First-principles data

InGaZnO4 (R3m) with I on 2.78% of the O sites (1.4×10²¹ cm⁻³), crystal with Ga and Zn in separate layers, periodic array of neutral dopants, site beside 1 Ga and 3 Zn, at the undoped r2SCAN lattice, no spin-orbit coupling
functional: HSE06 on r2SCAN geometries
remark: not checked against measurements; the valence band edge is ill-defined
computed mean energy of the I p level in the gap above the valence band edge: 0.20 eV
computed lower edge of the I p gap level relative to the VBM: 0.07 eV
computed top of the iodine p in-gap level with respect to the valence-band top: 0.29 eV
occupation of the in-gap I p state: 100 %
I-projected weight of the I p-derived gap state: 36 %